Simulation summary

PtPdGe2Si2 in R-3m, No. 166 | r2SCAN-L | DOS near EF (about ±0.2 eV): 0.353 states/eV per atom
YC in Cmcm, No. 63 | DFT-PBEsol | DOS near EF (about ±0.2 eV): 0.439 states/eV per atom | average electron speed at the Fermi level: 4.776 10⁵ m/s
ZrPtSi in P63mc | DFT (LDA) | DOS near EF (about ±0.2 eV): 0.255 states/eV per atom
Pd6AgAl2 in Fmmm, No. 69, using the Pd6CuAl2 cell parameters | r2SCAN+rVV10 | DOS near EF (about ±0.2 eV): 0.315 states/eV per atom
Mn2RhAuSb2 in P-4m2, No. 115 | DFT-HSE06 | DOS near EF (about ±0.2 eV): 0.272 states/eV per atom | degree of spin polarisation around EF: 31.60 % | largest local magnetic moment (spin contribution): 4.310 μ_B
Sc5Sb in Cmmm, No. 65, under 1 GPa pressure | MS-PBEl | DOS near EF (about ±0.2 eV): 1.486 states/eV per atom
InAl3N3Sb in Cm, No. 8 | DFT-PBEsol | DOS near EF (about ±0.2 eV): 0.258 states/eV per atom
Mo3Co2NiSi3 in P3m1, +1% uniaxial strain along [1-100] | WC | DOS near EF (about ±0.2 eV): 0.597 states/eV per atom
Pd4Au5 in C2/m, No. 12 | DFT-PBEsol | DOS near EF (about ±0.2 eV): 0.567 states/eV per atom
CaLaAuGa in F-43m, No. 216 | DFT-PBEsol | DOS near EF (about ±0.2 eV): 0.635 states/eV per atom | average electron speed at the Fermi level: 4.813 10⁵ m/s | polycrystalline shear modulus in the Voigt-Reuss-Hill approximation: 24.35 GPa | E_Hill: 64.40 GPa | C11: 81.03 GPa | C12: 50.17 GPa
HfZrZn2Ga4 in I4/mmm, No. 139, +0.5% isotropic strain within the (110) plane | rMS-RPBEl | DOS near EF (about ±0.2 eV): 0.265 states/eV per atom
ZnNi3S4 in P-43m | DFT-PBEsol | DOS near EF (about ±0.2 eV): 0.857 states/eV per atom | polycrystalline shear modulus in the Voigt-Reuss-Hill approximation: 24.27 GPa | E_Hill: 63.03 GPa | C11: 89.89 GPa | C12: 33.27 GPa | C44: 21.90 GPa
Zn2In2GaGe in P1, No. 1, +1.6% (001) biaxial strain, out-of-plane dimension fixed | HISS+SOC | DOS near EF (about ±0.2 eV): 0.296 states/eV per atom
ScAl2Ga6 in P6/mmm | LAK | DOS near EF (about ±0.2 eV): 0.381 states/eV per atom
Ru2Ir2Co in R3m, No. 160 | BEEF-vdW | DOS near EF (about ±0.2 eV): 1.130 states/eV per atom | degree of spin polarisation around EF: -8.97 % | largest local magnetic moment (spin contribution): 1.489 μ_B
ZrCoZn5 in P4/mmm, No. 123, -2.4% isotropic strain within the (001) plane | SCAN+rVV10 | DOS near EF (about ±0.2 eV): 0.671 states/eV per atom
Ag4Au5Pd in P2/m, No. 10 | r2SCAN+rVV10 | DOS near EF (about ±0.2 eV): 0.290 states/eV per atom
Ti2Cu3Ag3 in Pmm2, -1.2% biaxial strain in the (001) plane | DFT (LDA) | DOS near EF (about ±0.2 eV): 0.722 states/eV per atom
Sn3Bi in I-42d | AM05 | DOS near EF (about ±0.2 eV): 0.492 states/eV per atom
RhCo2Ni2Al5 in P4/mmm, No. 123 | r2SCAN+SOC | DOS near EF (about ±0.2 eV): 0.477 states/eV per atom
LaY2B6 in R-3m, No. 166, +2% isotropic strain within the (0001) plane | WC | DOS near EF (about ±0.2 eV): 0.418 states/eV per atom
Fe7Pd in I4/mmm, No. 139 | r2SCAN+rVV10 | DOS near EF (about ±0.2 eV): 0.412 states/eV per atom | degree of spin polarisation around EF: -38.61 % | largest local magnetic moment (spin contribution): 2.981 μ_B
TiPtAg2 in P21/m, No. 11, using the TiPtCo2 cell parameters | BEEF-vdW | DOS near EF (about ±0.2 eV): 0.574 states/eV per atom
HfCuSn in P63/mmc | DFT-HSE06 | DOS near EF (about ±0.2 eV): 0.241 states/eV per atom